Calculated properties

A surface Zn atom (bonded to 3 O, and to O of the adsorbate; 1.6 Å below the adsorbate-free surface's top heavy atom) beside intact adsorbed EtOH on bare a-InGaZnO$_4$ (areal coverage of 0.86 per square nanometer) was studied in HSE06 ΔSCF on r2SCAN+rVV10 geometries (remark: its lab check passed, but had no case like this; one small patch, and a learned potential made the glass), where its Zn 2p3/2 core-level shift with respect to the substrate line equals 0.34 eV. A surface Zn atom (bonded to 4 O; 1.3 Å below the adsorbate-free surface's top heavy atom; one of 3 alike) beside the adsorbed product of the step OH* + EtSH → SEt* + H2O on hydroxylated (0001) surface of wurtzite ZnO with 5.6 bridging OH groups per nm² (areal coverage of 0.92 per square nanometer) was studied in r2SCAN ΔSCF on r2SCAN+rVV10 geometries (remark: its lab check passed, but had no case like this; the slab has an unscreened polarization field; the slab's own field lowers the top's lines by roughly 0.2 eV against the substrate's; the product may have lower forms), where its Zn 2p3/2 core-level shift with respect to the substrate line equals 0.59 eV and its initial-state contribution to the Zn 2p3/2 core-level shift relative to the substrate peak equals 0.43 eV.